We ran LAK + Boltzmann transport with a constant relaxation time on InMo₆S₈ (space group R3̄) (geometry optimized at the r²SCAN level) (remark: the same calculation in r2SCAN missed its lab check on Hall coefficients for a constant mean free path; the mean Hall coefficient's sign depends on the scattering that is assumed) and found that its ordinary weak-field Hall coefficient at 295 K (negative if electron-like) (field along a) is 1.42 ×10⁻¹⁰ m³/C, its ordinary weak-field Hall coefficient at 295 K (negative if electron-like) (field along c) is 10.1 ×10⁻¹⁰ m³/C and its ordinary weak-field Hall coefficient at 295 K (negative if electron-like) (averaged over directions) is 4.31 ×10⁻¹⁰ m³/C.
When GeCl4 adsorbed on amorphous Al₂O₃ surface bearing 7.2 OH groups per nm² (surface cell area 1.11 nm²) is calculated with rev-vdW-DF2//r2SCAN+rVV10 (remark: not checked against measurements; includes a surface proton's move; one patch of a glass that a learned potential made; the slab has a lower form), the molecular adsorption energy (negative if bound) is -0.71 eV.